reduced-density amorphous InGaZnO4 (ρ = 5.53 g cm⁻³), In atom (bonded to 4 O and 1 H; to 5 O without the defect; 1.97 Å from the defect) at an O vacancy holding one H (charge +1; as H on metal; the missing O was bonded to 4 In; nearest metals In at 2.2 Å, In at 2.3 Å, In at 2.5 Å, In at 2.5 Å and Ga at 3.5 Å)
functional: LAK on r2SCAN geometries
remark: such values missed their lab check, which had only other elements; a learned potential made the glass
¹¹⁵In quadrupolar coupling constant C_Q: 213 MHz

amorphous InGaZnO_x (In/Ga/Zn molar ratio 4/1/1), In atom (bonded to 5 O; 3.88 Å from the defect) at interstitial H (charge -1; as a hydroxyl; nearest metals In at 2.4 Å, In at 2.4 Å, In at 2.5 Å, In at 2.9 Å and Ga at 3.0 Å)
functional: LAK on r2SCAN geometries
remark: such values missed their lab check, which had only other elements; a learned potential made the glass; metals trap two of the electrons, and in HSE06 such forms are almost never as stable as charge +1; includes a lasting rearrangement of the glass
¹¹⁵In quadrupolar coupling constant C_Q: 132 MHz

amorphous InGaZnO_x (In/Ga/Zn molar ratio 10/1/1), In atom (neighbours O at 2.02, 2.09, 2.10 and 2.11 Å; nearest metal Zn at 3.36 Å; 2.11 Å from the defect) at an O vacancy (charge +2; the missing O was bonded to 3 In; nearest metals In at 2.1 Å, In at 2.3 Å, In at 2.5 Å, In at 2.9 Å and In at 3.4 Å)
functional: LAK on r2SCAN geometries
remark: such values missed their lab check, which had only other elements; a learned potential made the glass
¹¹⁵In quadrupolar coupling constant C_Q: 541 MHz
electric field gradient asymmetry parameter: 0.39

amorphous In-Ga-Zn oxide (In:Ga:Zn = 3:1:2), In atom (bonded to 5 O at 2.03 to 2.32 Å), defect-free, quenched sample 6
functional: r2SCAN
remark: such values missed their lab check, which had only other elements; a learned potential made the glass
¹¹⁵In quadrupolar coupling constant C_Q: -115 MHz
electric field gradient asymmetry parameter: 0.10

amorphous InGaZnO_x (In/Ga/Zn molar ratio 3/1/1), In atom (bonded to 6 O at 2.17 to 2.30 Å), quenched structure 2, no defects
functional: HSE06 on r2SCAN geometries
remark: such values missed their lab check, which had only other elements; a learned potential made the glass; the sign means little, as η is near 1
¹¹⁵In quadrupolar coupling constant C_Q: 111 MHz

amorphous InGaZnO_x (In/Ga/Zn molar ratio 2/2/1), In atom (bonded to 6 O at 2.07 to 2.31 Å), quenched structure 5, no defects
functional: LAK on r2SCAN geometries
remark: such values missed their lab check, which had only other elements; a learned potential made the glass
¹¹⁵In quadrupolar coupling constant C_Q: -198 MHz

non-crystalline In2O3, In atom (neighbours O at 2.11, 2.12, 2.17, 2.20, 2.25 and 2.54 Å; nearest metal In at 3.21 Å; 2.58 Å from the defect) at interstitial H (charge +1; as a hydroxyl; nearest metals In at 2.6 Å, In at 2.6 Å, In at 2.6 Å, In at 3.1 Å and In at 3.5 Å)
functional: r2SCAN
remark: such values missed their lab check, which had only other elements; a learned potential made the glass
¹¹⁵In quadrupolar coupling constant C_Q: 215 MHz
electric field gradient asymmetry parameter: 0.69

non-crystalline In-Ga oxide of metal composition In:Ga = 1:1, In atom (bonded to 6 O; to 5 O without the defect; 2.70 Å from the defect) at interstitial H (charge +1; as a hydroxyl; nearest metals In at 2.7 Å, Ga at 2.7 Å, In at 2.7 Å, Ga at 2.8 Å and In at 2.9 Å)
functional: r2SCAN
remark: such values missed their lab check, which had only other elements; a learned potential made the glass; includes a lasting rearrangement of the glass
¹¹⁵In quadrupolar coupling constant C_Q: -167 MHz
electric field gradient asymmetry parameter: 0.67

non-crystalline In-Ga oxide of metal composition In:Ga = 3:1, In atom (bonded to 6 O; 3.85 Å from the defect) at interstitial H (charge +1; as a hydroxyl; nearest metals In at 2.5 Å, In at 2.6 Å, In at 2.8 Å, In at 2.9 Å and In at 2.9 Å)
functional: LAK on r2SCAN geometries
remark: such values missed their lab check, which had only other elements; a learned potential made the glass
¹¹⁵In quadrupolar coupling constant C_Q: 159 MHz

amorphous InGaZnO_x (In/Ga/Zn molar ratio 3/2/1), In atom (bonded to 6 O; 3.59 Å from the defect) at an O vacancy holding one H (charge +1; as H on metal; the missing O was bonded to 2 In and 2 Ga; nearest metals In at 2.0 Å, Ga at 2.3 Å, In at 2.3 Å, Ga at 2.4 Å and In at 2.9 Å)
functional: r2SCAN
remark: such values missed their lab check, which had only other elements; a learned potential made the glass
¹¹⁵In quadrupolar coupling constant C_Q: 251 MHz
electric field gradient asymmetry parameter: 0.53

non-crystalline In-Ga oxide of metal composition In:Ga = 1:2, In atom (with a share of the trapped electrons; neighbours O at 2.07, 2.13, 2.18 and 2.37 Å; nearest metal In at 2.88 Å; 2.19 Å from the defect) at an O vacancy holding one H (charge -1; as H on metal; the missing O was bonded to 4 In; nearest metals In at 2.0 Å, In at 2.1 Å, In at 2.2 Å, In at 2.8 Å and Ga at 3.3 Å)
functional: r2SCAN
remark: such values missed their lab check, which had only other elements; a learned potential made the glass; metals trap two of the electrons, and in HSE06 such forms are almost never as stable as charge +1; the sign means little, as η is near 1
¹¹⁵In quadrupolar coupling constant C_Q: -251 MHz
electric field gradient asymmetry parameter: 0.95

amorphous InGaZnO_x (In/Ga/Zn molar ratio 5/1/3), In atom (bonded to 5 O at 2.08 to 2.17 Å), quenched structure 2, no defects
functional: LAK on r2SCAN geometries
remark: such values missed their lab check, which had only other elements; a learned potential made the glass; the sign means little, as η is near 1
¹¹⁵In quadrupolar coupling constant C_Q: -214 MHz

amorphous In-Zn oxide (In:Zn = 1:1), In atom (with a share of the trapped electrons; neighbours O at 2.10, 2.13, 2.19 and 2.21 Å; nearest metal Zn at 2.91 Å; 2.13 Å from the defect) at an O vacancy holding one H (charge -1; as H on metal; the missing O was bonded to 4 In; nearest metals In at 1.9 Å, In at 2.1 Å, In at 2.3 Å, In at 2.6 Å and Zn at 3.1 Å)
functional: LAK on r2SCAN geometries
remark: such values missed their lab check, which had only other elements; a learned potential made the glass; it may ionize in a larger cell; metals trap two of the electrons, and in HSE06 such forms are almost never as stable as charge +1
¹¹⁵In quadrupolar coupling constant C_Q: -56 MHz
electric field gradient asymmetry parameter: 0.07

amorphous InGaZnO_x (In/Ga/Zn molar ratio 5/1/6), In atom (neighbours O at 2.06, 2.06, 2.14, 2.15 and 2.18 Å; nearest metal Zn at 3.18 Å; 2.43 Å from the defect) at interstitial H (charge +1; as a hydroxyl; nearest metals Zn at 2.3 Å, In at 2.4 Å, In at 2.5 Å, Zn at 2.6 Å and In at 3.0 Å)
functional: HSE06 on r2SCAN geometries
remark: such values missed their lab check, which had only other elements; a learned potential made the glass
¹¹⁵In quadrupolar coupling constant C_Q: 179 MHz
electric field gradient asymmetry parameter: 0.64

amorphous InGaZnO_x (In/Ga/Zn molar ratio 2/1/1), In atom (bonded to 4 O; 3.79 Å from the defect) at an O vacancy (charge +2; the missing O was bonded to 2 In, 1 Ga and 1 Zn; nearest metals Zn at 2.2 Å, Ga at 2.4 Å, In at 2.4 Å, In at 2.6 Å and Zn at 3.5 Å)
functional: r2SCAN
remark: such values missed their lab check, which had only other elements; a learned potential made the glass
¹¹⁵In quadrupolar coupling constant C_Q: -257 MHz
electric field gradient asymmetry parameter: 0.12

amorphous In-Zn oxide (In:Zn = 2:1), In atom (bonded to 6 O; to 5 O without the defect; 2.68 Å from the defect) at interstitial H (charge -1; as a hydroxyl; nearest metals In at 2.6 Å, Zn at 2.7 Å, In at 2.7 Å, In at 2.7 Å and Zn at 2.8 Å)
functional: HSE06 on r2SCAN geometries
remark: such values missed their lab check, which had only other elements; a learned potential made the glass; it may ionize in a larger cell; metals trap two of the electrons, and in HSE06 such forms are almost never as stable as charge +1
¹¹⁵In quadrupolar coupling constant C_Q: 165 MHz

amorphous InGaZnO_x (In/Ga/Zn molar ratio 1/1/2), In atom (bonded to 4 O; 3.56 Å from the defect) at interstitial H (charge +1; as a hydroxyl; nearest metals Zn at 2.3 Å, In at 2.5 Å, Zn at 2.6 Å, In at 2.7 Å and Zn at 3.2 Å)
functional: HSE06 on r2SCAN geometries
remark: such values missed their lab check, which had only other elements; a learned potential made the glass
¹¹⁵In quadrupolar coupling constant C_Q: -378 MHz

amorphous InGaZnO_x (In/Ga/Zn molar ratio 2/1/2), In atom (bonded to 5 O and 1 H; to 6 O without the defect; 2.05 Å from the defect) at an O vacancy holding two H (charge 0; as two H on metals; the missing O was bonded to 2 In and 2 Zn; nearest metals In at 2.2 Å, In at 2.2 Å, Zn at 2.6 Å, Zn at 3.1 Å and In at 3.7 Å)
functional: LAK on r2SCAN geometries
remark: such values missed their lab check, which had only other elements; a learned potential made the glass
¹¹⁵In quadrupolar coupling constant C_Q: 147 MHz

non-crystalline In-Ga oxide of metal composition In:Ga = 2:1, In atom (bonded to 6 O; to 5 O without the defect; 3.36 Å from the defect) at an O vacancy (charge 0; the missing O was bonded to 1 In and 2 Ga; nearest metals In at 1.7 Å, Ga at 1.8 Å, Ga at 2.5 Å, Ga at 3.3 Å and In at 3.4 Å)
functional: LAK on r2SCAN geometries
remark: such values missed their lab check, which had only other elements; a learned potential made the glass; includes a lasting rearrangement of the glass
¹¹⁵In quadrupolar coupling constant C_Q: -236 MHz

amorphous InGaZnO_x (In/Ga/Zn molar ratio 2/1/3), In atom (bonded to 6 O; 3.24 Å from the defect) at interstitial H (charge -1; as H on metal; nearest metals In at 1.8 Å, In at 2.5 Å, In at 2.9 Å, In at 3.2 Å and Zn at 3.3 Å)
functional: r2SCAN
remark: such values missed their lab check, which had only other elements; a learned potential made the glass; usually not the lowest form at this charge
¹¹⁵In quadrupolar coupling constant C_Q: 135 MHz
electric field gradient asymmetry parameter: 0.55